DFT-LDA run on cation–anion co-doped tetragonal HfO2 (P42/nmc) with Al on 6.25% of cation sites and F on 3.12% of anion sites, no applied stress, one SQS realization with cell contents Hf30Al2O62F2 (remark: the same calculation in r2SCAN+rVV10 missed its lab check; the cell is held, and may deform if free; functionals disagree widely) finished: mean static relative permittivity at constant strain = 45.5, minimum principal value of the static relative permittivity tensor at fixed strain = 19.3, middle eigenvalue of the static dielectric tensor at fixed strain = 56.3, greatest principal value of the static relative permittivity tensor at zero strain change = 60.8
HSE run on tetragonal (P42/nmc) ZrO2 co-doped with 6.25 at.% Al and 3.12 at.% W (cation basis), no applied stress, one SQS realization with cell contents Zr29Al2WO64 (remark: the same calculation in r2SCAN+rVV10 missed its lab check; the tetragonal cell is distorted, and is tetragonal only on average) finished: mean static relative permittivity at constant strain = 29.9, minimum principal value of the static relative permittivity tensor at fixed strain = 18.2, middle eigenvalue of the static dielectric tensor at fixed strain = 33.3, greatest principal value of the static relative permittivity tensor at zero strain change = 38.3
r²SCAN+rVV10 with PBEsol's Born charges and ε∞ run on TiO2 in the rutile structure, (111) film clamped to the lattice of SnO2, space group Cc, the ideal rutile cell's axes a ≤ b, single domain at 0 K and fixed strain (remark: this method missed its lab check; the cell is polar, so this may be a frozen ferroelectric's response; undoped rutile TiO2 comes out much too soft) finished: Tr(ε_static)/3 = 109, static dielectric constant perpendicular to the film = 128, static relative permittivity along the a axis = 75.2, static εr along b = 75.2, static permittivity εc = 175
DFT-LDA run on Hf0.5Zr0.5O2 with the tetragonal P42/nmc structure, lattice-matched to the polar phase's (101) plane under -1% biaxial strain, own minimum-energy orientation, cation disorder from a single Hf16Zr16O64 SQS (remark: the same calculation in r2SCAN+rVV10 missed its lab check) finished: mean static relative permittivity at constant strain = 41.2, out-of-plane static dielectric constant (constant strain, fourfold axis ~45° from the surface normal) = 38.1, minimum principal value of the static relative permittivity tensor at fixed strain = 19.1, middle eigenvalue of the static dielectric tensor at fixed strain = 49.5, greatest principal value of the static relative permittivity tensor at zero strain change = 54.9
HSE run on Sn-doped tetragonal HfO2 (P42/nmc) with 6.25% of the cation sites substituted, no applied stress, one SQS realization with cell contents Hf30Sn2O64 (remark: the same calculation in r2SCAN+rVV10 missed its lab check; the tetragonal cell is distorted, and is tetragonal only on average; linear only in small fields; functionals disagree widely) finished: mean static relative permittivity at constant strain = 29.9, minimum principal value of the static relative permittivity tensor at fixed strain = 17.9, middle eigenvalue of the static dielectric tensor at fixed strain = 32.9, greatest principal value of the static relative permittivity tensor at zero strain change = 39.0
GGA-PBEsol run on perovskite SrTiO3 with 4 Hf for Ti in 8 formula units, one quasi-random cell, stress-free, space group Cc, pseudocubic axes a ≤ b ≤ c, single domain at 0 K and fixed strain (remark: the same calculation in r2SCAN+rVV10 missed its lab check; the cell is polar, so this may be a frozen ferroelectric's response; omits the quantum motion that keeps real SrTiO3 non-polar) finished: Tr(ε_static)/3 = 59.8, static relative permittivity along the a axis = 66.3, static εr along b = 56.5, static permittivity εc = 56.5
DFT-LDA run on perovskite BaTiO3:Y,F (1 Y_Ti + 1 F_O per 8 f.u.), most stable configuration found, fully relaxed, P1 symmetry, pseudocubic a ≤ b ≤ c, clamped single-domain values at 0 K (remark: the same calculation in r2SCAN+rVV10 missed its lab check; the cell is polar, so this may be a frozen ferroelectric's response) finished: Tr(ε_static)/3 = 40.6, static relative permittivity along the a axis = 46.7, static εr along b = 38.7, static permittivity εc = 36.2
r²SCAN run on tetragonal HfO2 (P42/nmc) whose cation sites are 6.25% La and 6.25% Y and whose O sites are 3.12% vacant for charge compensation, no applied stress, one SQS realization with cell contents Hf28La2Y2O62 (remark: the same calculation in r2SCAN+rVV10 missed its lab check; the tetragonal cell is distorted, and is tetragonal only on average) finished: mean static relative permittivity at constant strain = 34.5, minimum principal value of the static relative permittivity tensor at fixed strain = 22.2, middle eigenvalue of the static dielectric tensor at fixed strain = 37.4, greatest principal value of the static relative permittivity tensor at zero strain change = 43.9
DFT-LDA run on P42/nmc tetragonal ZrO2, Ba on 3.12% of cation sites, compensating O vacancies on 1.56% of O sites, lattice-matched to the polar phase's (111) plane under +1% biaxial strain, own minimum-energy orientation, cation disorder from a single Zr31BaO63 SQS (remark: the same calculation in r2SCAN+rVV10 missed its lab check; the tetragonal cell is distorted, and is tetragonal only on average) finished: mean static relative permittivity at constant strain = 31.3, out-of-plane static dielectric constant (constant strain, fourfold axis ~55° from the surface normal) = 29.7, minimum principal value of the static relative permittivity tensor at fixed strain = 23.9, middle eigenvalue of the static dielectric tensor at fixed strain = 32.9, greatest principal value of the static relative permittivity tensor at zero strain change = 37.2
r²SCAN run on tetragonal (P42/nmc) ZrO2 with Zn on 9.38% of the cation sites and compensating vacancies on 4.69% of the O sites, stress-free, one quasi-random Zr29Zn3O61 cell (remark: the same calculation in r2SCAN+rVV10 missed its lab check; the tetragonal cell is distorted, and is tetragonal only on average) finished: mean static relative permittivity at constant strain = 28.7, minimum principal value of the static relative permittivity tensor at fixed strain = 25.7, middle eigenvalue of the static dielectric tensor at fixed strain = 28.2, greatest principal value of the static relative permittivity tensor at zero strain change = 32.1
r²SCAN run on P42/nmc tetragonal HfO2, Lu on 6.25% of cation sites, compensating O vacancies on 1.56% of O sites, no applied stress, one SQS realization with cell contents Hf30Lu2O63 (remark: the same calculation in r2SCAN+rVV10 missed its lab check; the tetragonal cell is distorted, and is tetragonal only on average; functionals disagree widely) finished: mean static relative permittivity at constant strain = 37.2, minimum principal value of the static relative permittivity tensor at fixed strain = 20.1, middle eigenvalue of the static dielectric tensor at fixed strain = 37.8, greatest principal value of the static relative permittivity tensor at zero strain change = 53.6
HSE run on monoclinic (P21/c) ZrO2 with Sr on 3.12% of the cation sites and Ta on 6.25% of the cation sites, stress-free, one quasi-random Zr29Ta2SrO64 cell finished: mean static relative permittivity at constant strain = 20.0, minimum principal value of the static relative permittivity tensor at fixed strain = 16.5, middle eigenvalue of the static dielectric tensor at fixed strain = 20.9, greatest principal value of the static relative permittivity tensor at zero strain change = 22.7
GGA-PBEsol run on Zr-substituted perovskite SrTiO3 (1 Zr on Ti sites per 4 formula units), fully strained (001) film on SrMoO3, space group P1, axes apc ≤ bpc, single domain, T = 0 K, fixed strain (remark: the same calculation in r2SCAN+rVV10 missed its lab check; for one orientation of the dopants; the cell is polar, so this may be a frozen ferroelectric's response; omits the quantum motion that keeps real SrTiO3 non-polar) finished: Tr(ε_static)/3 = 69.8, static dielectric constant perpendicular to the film = 50.6, static relative permittivity along the a axis = 76.5, static εr along b = 82.3, static permittivity εc = 50.6
GGA-PBEsol run on Al-substituted m-phase HfO2 (P21/c) with an Al cation fraction of 6.25% and a compensating O-vacancy fraction of 1.56%, lattice-matched to the polar phase's (111) plane under +1% biaxial strain, own minimum-energy orientation, cation disorder from a single Hf30Al2O63 SQS (remark: not checked against measurements; the monoclinic phase is strongly distorted) finished: mean static relative permittivity at constant strain = 28.0, low-frequency clamped dielectric constant normal to the film, long axis at about 55° and twofold axis at about 55° to the normal, normal within its acute angle = 22.3, direction-averaged optical permittivity = 4.83, minimum principal value of the static relative permittivity tensor at fixed strain = 17.2, middle eigenvalue of the static dielectric tensor at fixed strain = 25.2, greatest principal value of the static relative permittivity tensor at zero strain change = 41.6
GGA-PBEsol run on anatase TiO2 co-doped with 1 Al and 1 Sb on Ti sites per 16 formula units, lowest arrangement found, stress-free, space group Pmm2, the ideal anatase cell's axes a ≤ b, single domain at 0 K and fixed strain (remark: the same calculation in r2SCAN+rVV10 missed its lab check) finished: Tr(ε_static)/3 = 41.3, static relative permittivity along the a axis = 48.3, static εr along b = 51.6, static permittivity εc = 24.1
DFT-LDA run on tetragonal Hf0.5Zr0.5O2 (P42/nmc) whose cation sites are 3.12% Gd and 3.12% Sc and whose O sites are 1.56% vacant for charge compensation, no applied stress, one SQS realization with cell contents Hf15Zr15GdScO63 (remark: the same calculation in r2SCAN+rVV10 missed its lab check; functionals disagree widely) finished: mean static relative permittivity at constant strain = 42.0, minimum principal value of the static relative permittivity tensor at fixed strain = 20.9, middle eigenvalue of the static dielectric tensor at fixed strain = 50.1, greatest principal value of the static relative permittivity tensor at zero strain change = 54.9
DFT-LDA run on Pb-substituted Ruddlesden-Popper Sr3Ti2O7 (4 Pb on Sr sites per 2 f.u.), lowest arrangement found, stress-free, space group P-1, the ideal Ruddlesden-Popper cell's axes a ≤ b, single domain at 0 K and fixed strain (remark: the same calculation in r2SCAN+rVV10 missed its lab check; a very soft mode makes the permittivity uncertain along one axis; functionals give different space groups) finished: Tr(ε_static)/3 = 73.4, static relative permittivity along the a axis = 83.8, static εr along b = 30.7, static permittivity εc = 106
r²SCAN+rVV10 run on tetragonal (P42/nmc) Hf0.5Zr0.5O2 with Ti on 6.25% of the cation sites, clamped to the polar phase's (001) plane at -3% biaxial strain, in its own lowest orientation, one quasi-random Hf15Zr15Ti2O64 cell (remark: this method missed its lab check; the tetragonal cell is distorted, and is tetragonal only on average) finished: mean static relative permittivity at constant strain = 39.1, static εr normal to the film (constant strain, C4 axis along the film normal) = 17.7, minimum principal value of the static relative permittivity tensor at fixed strain = 17.7, middle eigenvalue of the static dielectric tensor at fixed strain = 43.9, greatest principal value of the static relative permittivity tensor at zero strain change = 55.8
r²SCAN+rVV10 with PBEsol's Born charges and ε∞ run on RP-phase Sr2TiO4, film orientation: (001), biaxial strain: +0.5%, SG: I4/mmm, axes: ideal RP cell, a ≤ b, T: 0 K, single domain, constant strain (remark: this method missed its lab check) finished: Tr(ε_static)/3 = 65.7, static dielectric constant perpendicular to the film = 18.4, static relative permittivity along the a axis = 89.3, static εr along b = 89.3, static permittivity εc = 18.4
r²SCAN run on tetragonal (P42/nmc) Hf0.5Zr0.5O2 with Ba on 3.12% of the cation sites and compensating vacancies on 1.56% of the O sites, clamped to the polar phase's (001) plane at +3% biaxial strain, in its own lowest orientation, one quasi-random Zr16Hf15BaO63 cell (remark: the same calculation in r2SCAN+rVV10 missed its lab check; the tetragonal cell is distorted, and is tetragonal only on average; linear only in small fields) finished: mean static relative permittivity at constant strain = 32.3, zero-frequency out-of-plane permittivity, strain-clamped, with in-plane fourfold axis = 36.3, minimum principal value of the static relative permittivity tensor at fixed strain = 22.6, middle eigenvalue of the static dielectric tensor at fixed strain = 36.4, greatest principal value of the static relative permittivity tensor at zero strain change = 38.0
DFT-LDA run on (111)-stacked superlattice of perovskite-structured SrTiO3 and LaAlO3, 3 and 1 cation planes in turn, stress-free, space group P1, pseudocubic axes a ≤ b ≤ c, single domain at 0 K and fixed strain (remark: the same calculation in r2SCAN+rVV10 missed its lab check; a very soft mode makes the permittivity uncertain normal to the layers; the cell is polar, so this may be a frozen ferroelectric's response; omits the quantum motion that keeps real SrTiO3 non-polar) finished: Tr(ε_static)/3 = 61.7, cross-plane static dielectric constant κ = 64.6, static relative permittivity along the a axis = 57.9, static εr along b = 70.8, static permittivity εc = 56.6
r²SCAN run on polar o-Hf0.5Zr0.5O2 co-doped with cation-site Ga (6.25%) and anion-site F (3.12%), no applied stress, one SQS realization with cell contents Hf15Zr15Ga2O62F2 finished: mean static relative permittivity at constant strain = 23.6, static dielectric constant along the long a axis at fixed strain = 20.3, static dielectric constant along b at fixed strain = 25.4, ε33^S (static, polar axis c) = 25.2
r²SCAN+rVV10 run on polar orthorhombic (Pca21) HfO2 with Lu on 6.25% of the cation sites and Ta on 6.25% of the cation sites, stress-free, one quasi-random Hf28Lu2Ta2O64 cell finished: mean static relative permittivity at constant strain = 21.4, static dielectric constant along the long a axis at fixed strain = 19.1, static dielectric constant along b at fixed strain = 23.4, ε33^S (static, polar axis c) = 21.6
DFT-LDA run on ferroelectric orthorhombic (Pca2_1) ZrO2 with 1.56% uncompensated oxygen vacancies (per O site), (001)-oriented layer strained +2% along both in-plane axes, Zr32O63 cell (remark: not checked against measurements) finished: mean static relative permittivity at constant strain = 26.6, out-of-plane static dielectric constant at fixed strain = 26.9, direction-averaged optical permittivity = 5.80, static dielectric constant along the long a axis at fixed strain = 23.0, static dielectric constant along b at fixed strain = 29.8, ε33^S (static, polar axis c) = 26.9